DFT results

Ti3CuO (Cmcm)
functional: DFT-r2SCAN
resistivity rise at 300 K: 0.37 % per K
resistivity at 77 K: 13 μΩ cm
resistivity of 8nm wire along best of three axes at 300 K: 53 μΩ cm
current weighted mean free path at 300 K: 2.0 nm
Drude lifetime at 300 K: 6.7 fs
electronic thermal conductivity by Wiedemann Franz at 300 K: 8.3 W/(m K)

BaAuZn2Ge (I4mm)
functional: PBEsol + spin-orbit coupling
resistivity rise at 300 K: 0.35 % per K
resistivity at 77 K: 4.2 μΩ cm
resistivity of 8nm wire along best of three axes at 300 K: 31 μΩ cm
current weighted mean free path at 300 K: 8.4 nm
Drude lifetime at 300 K: 9.9 fs
electronic thermal conductivity by Wiedemann Franz at 300 K: 36 W/(m K)